crystal  space group  method  result  experiment
ZrReP  Pnma  PBE  mass density 10.78 g cm⁻³; E_hull (compound itself excluded from the hull) 117 meV per atom; atomization energy per atom 6.67 eV/atom; density of states at the Fermi level 0.54 per eV per atom  -
ferric oxide  P3m1  r2SCAN+U  mass density 4.78 g cm⁻³; E_hull (compound itself excluded from the hull) 79 meV per atom  Fe2O3 (haematite (α), R-3c): density 5.3 g/cm³
Tl2Cu3Pd2PtO8  C2/c  r2SCAN+rVV10  mass density 8.97 g cm⁻³; E_hull (compound itself excluded from the hull) 37 meV per atom  -
Ba3Sn5  Cmcm  r2SCAN  mass density 5.86 g cm⁻³; E_hull (compound itself excluded from the hull) 11 meV per atom; atomization energy per atom 3.52 eV/atom; density of states at the Fermi level 0.46 per eV per atom  -
TmMgZn  P-62m  PBE  mass density 6.48 g cm⁻³; density of states at the Fermi level 0.68 per eV per atom  -
FrCaI3  Cmcm  r2SCAN+rVV10  mass density 4.87 g cm⁻³; E_hull (compound itself excluded from the hull) 7 meV per atom  -
Ag3P11  Cm  r2SCAN  mass density 3.84 g cm⁻³; E_hull (compound itself excluded from the hull) -6 meV per atom; atomization energy per atom 3.33 eV/atom  density 3.88 g/cm³ (monoclinic, X-ray density, X-ray diffraction)
Sc2PtBe  Fm-3m  r2SCAN  mass density 7.20 g cm⁻³; E_hull (compound itself excluded from the hull) 129 meV per atom; atomization energy per atom 5.08 eV/atom; density of states at the Fermi level 0.48 per eV per atom  -
KCuZr2S4  R-3m  r2SCAN  mass density 4.39 g cm⁻³; E_hull (compound itself excluded from the hull) 152 meV per atom; atomization energy per atom 4.96 eV/atom; density of states at the Fermi level 0.38 per eV per atom  -
antimony trioxide  P2_1/m  r2SCAN+rVV10  mass density 4.89 g cm⁻³; atomization energy per atom 4.21 eV/atom  Sb2O3 (phase not stated): density 5.5 g/cm³ (specific gravity, commercial pigment or extender grade), cohesive energy 4.14 eV per atom (heats of formation)
rock-salt thallium chloride  -  r2SCAN+rVV10  mass density 6.18 g cm⁻³; E_hull (compound itself excluded from the hull) 38 meV per atom; atomization energy per atom 3.01 eV/atom  density 6.37 g/cm³ (NaCl structure); TlCl (Pm-3m): cohesive energy 121.7 kcal/mol
Cs2MnCl5  Pnma  r2SCAN+U  mass density 3.38 g cm⁻³; E_hull (compound itself excluded from the hull) 20 meV per atom  -